At the PBE level, N incorporated on the O sublattice (NO) (site 3 of 5) in HfWO5 in Pm (with 20% nitrogen and +2% equibiaxial strain parallel to (100) in the ordered crystal's frame) shows a lattice constant a of 3.943 Å, a lattice constant b of 3.902 Å, a lattice constant c of 6.796 Å, a mean distance from the doped site to its 2 nearest neighbours of 2.009 Å and a change in volume per atom of 0.926 %.